DFT results

1. Cr2Co3 (I4/mmm), at 5 GPa: r²SCAN (remark: doubtful) total magnetic moment per atom 0.49 Bohr magnetons per atom
2. silver calcium gallium telluride AgCa2GaTe4 (I-42m): r²SCAN D_calc 4.268 g/cm³, nearest-neighbor distance averaged over all atoms 2.775 Å, a 6.638 Å, cell parameter along the c axis 13.57 Å, ⟨dNN⟩ (Ca site, 4-fold coordination) 3.046 Å
3. Hg3Pb3S2Te4 (P3m1): PBEsol+D3(BJ) (remark: doubtful: it includes the strain energy of another functional's geometry) E_form -0.08 eV per atom
4. Rh-Co compound RhCo6 (C2/m): PBEsol+DMFT largest long-lived d-shell local moment in the paramagnetic state 0.722 Bohr magnetons, largest equal-time local magnetic moment of any d shell 1.620 Bohr magnetons, quasiparticle mass renormalisation 2.095
5. Pd6NiBi (P4/mmm): LDA lowest q = 0 optical phonon frequency ν_opt (minus sign if imaginary) 79.63 cm^-1
6. barium palladium arsenide BaPd2As2 (C2/m), at a pressure of 3 GPa: HSE06 (remark: doubtful) DOS near EF (about ±0.2 eV) 0.351 states/eV per atom
7. MoTi4GeSi2 (Imm2), (001)-plane biaxial strain: +2.4%: r2SCAN+SOC calculated Eg 0.00 eV
8. Mn-Ni-Ga compound MnNi2Ga3 (P4/mmm), in the unit cell of MnNi2Al3: r²SCAN nearest-neighbor distance averaged over all atoms 2.507 Å, mean distance between the Ga site and its first-shell neighbors 2.626 Å